According to r²SCAN, Cd6SSeTe4 (space group P3m1, trigonal) has a formation enthalpy of -0.61 eV atom⁻¹.